{"formula": "MgO2Zn", "sg": "Pmc2_1", "case": "F interstitial, chemically ordered alloy", "xc": "DFT-r2SCAN", "Q_Bader(F), q = -1 [e]": -0.91}